{"formula": "MgBeGe₂P₄", "sg": "I-4, #82", "xc": "DFT (r2SCAN)", "max. principal κL (300 K, BTE, r2SCAN) [W/m·K]": 28.52}